[r2SCAN] double perovskite NaBa2IO6: mass density = 5.95 g/cm3, decomposition energy ΔE_d (compound minus competing phases) = -80 meV/atom, cohesive energy = 4.35 eV atom⁻¹
[r2SCAN+D4] BiAl2Te2 (P-3m1): mass density = 5.18 g/cm3
[r2SCAN] LuPd2CdSb2 (P-4m2): mass density = 9.17 g/cm3, decomposition energy ΔE_d (compound minus competing phases) = 32 meV/atom, cohesive energy = 3.86 eV atom⁻¹, DOS at E_F = 0.32 per eV per atom
[r2SCAN+rVV10] cubic Cs2S (Fm-3m): mass density = 3.76 g/cm3, decomposition energy ΔE_d (compound minus competing phases) = 15 meV/atom, cohesive energy = 2.81 eV atom⁻¹ [measured: Cs2S (Pnma): density 4.15 g/cm³ (pycnometric), cohesive energy 188.6 kcal/mol (experimental atomization energy per formula unit)]
[r2SCAN+rVV10] monoclinic Na2SnSe3 (Cc): mass density = 3.70 g/cm3, decomposition energy ΔE_d (compound minus competing phases) = 51 meV/atom, cohesive energy = 3.20 eV atom⁻¹ [measured: Na2SnSe3 (monoclinic): density 3.92 g/cm³ (experimental density)]
[r2SCAN] rhombohedral Li3YF6 (R3): mass density = 3.45 g/cm3, decomposition energy ΔE_d (compound minus competing phases) = 92 meV/atom, cohesive energy = 5.02 eV atom⁻¹
[r2SCAN] tetragonal CsPtAg (P4/mmm): mass density = 6.33 g/cm3, cohesive energy = 2.52 eV atom⁻¹, DOS at E_F = 0.742 per eV per atom
[r2SCAN+rVV10] orthorhombic Ta2Si3Te (Cmcm): mass density = 8.89 g/cm3, decomposition energy ΔE_d (compound minus competing phases) = 124 meV/atom, cohesive energy = 5.97 eV atom⁻¹, DOS at E_F = 0.32 per eV per atom
[r2SCAN+rVV10] CsLaTe2 (R-3m): mass density = 5.10 g/cm3, decomposition energy ΔE_d (compound minus competing phases) = -110 meV/atom, cohesive energy = 4.26 eV atom⁻¹
[r2SCAN] phenakite-type Li2SeO4: mass density = 2.99 g/cm3, decomposition energy ΔE_d (compound minus competing phases) = -110 meV/atom, cohesive energy = 4.00 eV atom⁻¹
[PBEsol] rhombohedral Nb2In7C (R-3m): mass density = 7.83 g/cm3, DOS at E_F = 0.40 per eV per atom
[r2SCAN] monoclinic SrBON (P21/c): mass density = 4.18 g/cm3, decomposition energy ΔE_d (compound minus competing phases) = 0 meV/atom, cohesive energy = 6.08 eV atom⁻¹
[PBEsol] tetragonal RbPt2B (P4/mmm): mass density = 8.79 g/cm3, DOS at E_F = 0.29 per eV per atom
[r2SCAN+rVV10] trigonal CaMg2Bi2 (P-3m1): mass density = 5.66 g/cm3, decomposition energy ΔE_d (compound minus competing phases) = -93 meV/atom, cohesive energy = 2.89 eV atom⁻¹ [measured: density 5.8 g/cm³ (Al2CaSi2 type, direct density measurement)]
[optB86b-vdW] monoclinic Cs2Au2Hg (Cm): mass density = 7.32 g/cm3
[r2SCAN] orthorhombic Cd(OH)F (P212121): mass density = 5.38 g/cm3, decomposition energy ΔE_d (compound minus competing phases) = -37 meV/atom, cohesive energy = 3.48 eV atom⁻¹
[r2SCAN+rVV10] monoclinic CdSbO2Br (P21/m): mass density = 6.09 g/cm3, decomposition energy ΔE_d (compound minus competing phases) = -22 meV/atom, cohesive energy = 3.60 eV atom⁻¹
[r2SCAN] hexagonal Th3IrBe2Al3 (P-62m): mass density = 9.02 g/cm3, cohesive energy = 5.30 eV atom⁻¹, DOS at E_F = 0.663 per eV per atom
[r2SCAN+rVV10] hexagonal LiZnSi (P-6m2): mass density = 3.69 g/cm3, cohesive energy = 2.90 eV atom⁻¹, DOS at E_F = 0.144 per eV per atom
[r2SCAN+rVV10] monoclinic Zn10As2S13 (Cm): mass density = 3.94 g/cm3, decomposition energy ΔE_d (compound minus competing phases) = 46 meV/atom, cohesive energy = 3.28 eV atom⁻¹
[r2SCAN] hexagonal CaCN2 (P63/mmc): mass density = 2.30 g/cm3, decomposition energy ΔE_d (compound minus competing phases) = -450 meV/atom, cohesive energy = 5.84 eV atom⁻¹ [measured: CaCN2 (trigonal, R-3m): density 2.29 g/cm³ (293 K)]
[r2SCAN] cubic Ca2OsH6 (Fm-3m): mass density = 4.90 g/cm3, decomposition energy ΔE_d (compound minus competing phases) = -260 meV/atom
[r2SCAN+rVV10] HgReO4 (R-3): mass density = 6.68 g/cm3, cohesive energy = 4.71 eV atom⁻¹ [measured: HgReO4 (phase not stated): density 7.23 g/cm³]
[r2SCAN+rVV10] rhombohedral Ga4SeS3 (R3m): mass density = 4.22 g/cm3, decomposition energy ΔE_d (compound minus competing phases) = 14 meV/atom, cohesive energy = 3.74 eV atom⁻¹
[r2SCAN+rVV10] tetragonal CaLa3Si8 (P-4m2): mass density = 4.40 g/cm3, decomposition energy ΔE_d (compound minus competing phases) = 2 meV/atom, cohesive energy = 5.11 eV atom⁻¹, DOS at E_F = 0.37 per eV per atom
[LDA] cubic Sc2TcAu (Fm-3m): mass density = 9.56 g/cm3, DOS at E_F = 0.35 per eV per atom
[r2SCAN+rVV10] rhombohedral Sn3As4 (R-3m): mass density = 6.57 g/cm3, decomposition energy ΔE_d (compound minus competing phases) = 57 meV/atom, cohesive energy = 3.26 eV atom⁻¹, DOS at E_F = 0.24 per eV per atom
[r2SCAN] cubic CsRbHfCl6 (F-43m): mass density = 3.65 g/cm3, decomposition energy ΔE_d (compound minus competing phases) = 2 meV/atom, cohesive energy = 4.05 eV atom⁻¹
[r2SCAN] trigonal Zr2NH2 (P-3m1): mass density = 6.44 g/cm3, decomposition energy ΔE_d (compound minus competing phases) = -6 meV/atom, DOS at E_F = 0.33 per eV per atom
[r2SCAN] hexagonal BaAlSn (P-6m2): mass density = 4.80 g/cm3, cohesive energy = 3.53 eV atom⁻¹, DOS at E_F = 0.515 per eV per atom
[r2SCAN] orthorhombic LuGa2 (Imma): mass density = 9.18 g/cm3, decomposition energy ΔE_d (compound minus competing phases) = -22 meV/atom, cohesive energy = 3.97 eV atom⁻¹, DOS at E_F = 0.43 per eV per atom
[vdW-DF-cx] SnTaS2 (P63/mmc): mass density = 7.36 g/cm3, decomposition energy ΔE_d (compound minus competing phases) = -27 meV/atom, DOS at E_F = 0.26 per eV per atom [measured: density 7.31 g/cm³ (density from cell, neutron powder diffraction)]